DFT results

| Compound | Case | Theory | Remark | Result |
|---|---|---|---|---|
| clean Pt(111) | one impact of a neutral 4 eV Xe atom, incident axis tilted 45° from the surface normal, two top-layer Pt atoms 0.94 and 1.90 Å off axis, slab T = 0 K, depth from the top host atom (+ below, − above) | r²SCAN molecular dynamics | one trajectory, not a mean | depth of the projectile (at 1.3 fs) -4.24 Å; depth of the projectile (at 27.2 fs) -3.79 Å; depth of the projectile (at 53.6 fs) -3.33 Å; depth of the projectile (at 80.1 fs) -2.86 Å; depth of the projectile (at 107.3 fs) -2.42 Å; depth of the projectile (at 125.1 fs) -2.21 Å |
| clean W(100) | one impact of a neutral 8 eV He atom, perpendicular impact on a slab at 0 K, lateral offsets of 0.42 Å from an uppermost W and 1.76 Å from W lying 1.5 Å below the top, depth positive below the highest host atom | r²SCAN molecular dynamics | one trajectory, not a mean | depth of the projectile (at 0.7 fs) -3.47 Å; depth of the projectile (at 4 fs) -2.82 Å; depth of the projectile (at 7.3 fs) -2.17 Å; depth of the projectile (at 10.7 fs) -1.52 Å; depth of the projectile (at 13.7 fs) -1.15 Å; depth of the projectile (at 16.4 fs) -1.29 Å |
| Si(100)-(2×1), with one Cl on each dimer atom | one impact of a neutral 15 eV Ar atom, incident along the normal, aimed at a point 0.1 Å from the highest atom, which is Cl, on a line that passes 0.10 Å from Cl 1.9 Å above the top and 0.67 Å from Si at the top, slab at 0 K, depths below the host's highest atom, negative above it | r²SCAN molecular dynamics | one trajectory, not a mean | depth of the projectile (at 103.6 fs) -4.04 Å; depth of the projectile (at 145.6 fs) -4.56 Å |
| clean Cu(111) | one impact of a neutral 5 eV Cl atom, θi = 0° from the normal, aim point 0.1 Å off the topmost Cu, impact parameter b = 0.10 Å (top Cu) and 1.36 Å (Cu, 2.1 Å deep), T_slab = 0 K, depth = 0 at the topmost host atom, positive downward | r²SCAN molecular dynamics | one trajectory, not a mean | depth of the projectile (at 102.3 fs) -2.76 Å; depth of the projectile (at 142.5 fs) -2.83 Å; depth of the projectile (at 172.9 fs) -2.46 Å; depth of the projectile (at 198.4 fs) -1.96 Å; depth of the projectile (at 242.8 fs) -2.18 Å; depth of the projectile (at 283 fs) -2.06 Å |